HSE06 run on TlAsSe3 (P21) finished: calculated largest gap near EF = 1.744 eV, calculated electronic gap between occupied and empty levels = 1.744 eV
HSE12 run on MnCaCsCl6 (C2) finished: total magnetic moment per atom = 0.44 Bohr magnetons per atom